DFT results

r²SCAN predicts that Heusler LuPd2In has a resistivity at 300 K of a square wire 8 nm wide in r2SCAN of 24.7 μΩ cm.
r²SCAN gives Ni2PdBe3 in P4/mmm a resistivity at 300 K of a square wire 8 nm wide in r2SCAN of 16.1 μΩ cm.
r²SCAN predicts that Y4P3Se in Pm-3m has a resistivity at 300 K of a square wire 8 nm wide in r2SCAN of 38.4 μΩ cm and a product of density and phonon-limited resistivity at 300 K of 84.1 μΩ cm g/cm³.
r²SCAN predicts that YThGa4 in P6/mmm has a resistivity at 300 K of a square wire 8 nm wide in r2SCAN of 54.0 μΩ cm.
r²SCAN predicts that Y2SnSbTe2 in P-4m2 has a resistivity at 300 K of a square wire 8 nm wide in r2SCAN of 56.2 μΩ cm.
r²SCAN predicts that HoScB4 in Immm has a resistivity at 300 K of a square wire 8 nm wide in r2SCAN of 24.2 μΩ cm.
r²SCAN gives RhCuBe2 in Fm-3m a resistivity at 300 K of a square wire 8 nm wide in r2SCAN of 19.8 μΩ cm.
r²SCAN predicts that NiRhBe2 in Fm-3m has a resistivity at 300 K of a square wire 8 nm wide in r2SCAN of 15.6 μΩ cm.
r²SCAN predicts that C49 HfSi2 in Cmcm has a resistivity at 300 K of a square wire 8 nm wide in r2SCAN of 30.2 μΩ cm.
r²SCAN gives YbNi2GeP in I4mm a resistivity at 300 K of a square wire 8 nm wide in r2SCAN of 21.2 μΩ cm.
r²SCAN predicts that yttrium monotelluride in P63/mmc has a resistivity at 300 K of a square wire 8 nm wide in r2SCAN of 44.8 μΩ cm.
r²SCAN predicts that Mg2Rh4TlGe in P4/mmm has a resistivity at 300 K of a square wire 8 nm wide in r2SCAN of 30.3 μΩ cm.
r²SCAN predicts that Zr2CTe2 in R-3m has a resistivity at 300 K of a square wire 8 nm wide in r2SCAN of 84.6 μΩ cm.
r²SCAN predicts that palladium cobaltate delafossite has a resistivity at 300 K of a square wire 8 nm wide in r2SCAN of 8.5 μΩ cm.
r²SCAN gives fluorite-type cobalt disilicide a resistivity at 300 K of a square wire 8 nm wide in r2SCAN of 19.1 μΩ cm.
r²SCAN gives LiCuSn in P63/mmc a resistivity at 300 K of a square wire 8 nm wide in r2SCAN of 21.4 μΩ cm.
r²SCAN gives Ta5As4 in I4/m a resistivity at 300 K of a square wire 8 nm wide in r2SCAN of 47.9 μΩ cm.
r²SCAN gives Ni3In2Ga in P6/mmm a resistivity at 300 K of a square wire 8 nm wide in r2SCAN of 7.9 μΩ cm.
r²SCAN gives Cu2Be in I4/mmm a resistivity at 300 K of a square wire 8 nm wide in r2SCAN of 10.4 μΩ cm.
r²SCAN predicts that ThS in P63/mmc has a resistivity at 300 K of a square wire 8 nm wide in r2SCAN of 21.4 μΩ cm.
r²SCAN gives Hf2CS MAX phase in P63/mmc a resistivity at 300 K of a square wire 8 nm wide in r2SCAN of 36.4 μΩ cm.
r²SCAN predicts that NaMg2CdIn2 in P4/mmm has a resistivity at 300 K of a square wire 8 nm wide in r2SCAN of 12.9 μΩ cm.
r²SCAN gives ThGa2 in I41/amd a resistivity at 300 K of a square wire 8 nm wide in r2SCAN of 123.2 μΩ cm.
r²SCAN predicts that Na2PdH2 in I4/mmm has a resistivity at 300 K of a square wire 8 nm wide in r2SCAN of 67.9 μΩ cm.